DFT results

rev-vdW-DF2 gives a sheet of α-GeSe in Pnma (2 layers) an average nearest-neighbor distance ⟨d_NN⟩ of 2.555 Å, a z_max − z_min of the atomic positions of 8.127 Å and a mean interlayer distance of 5.547 Å.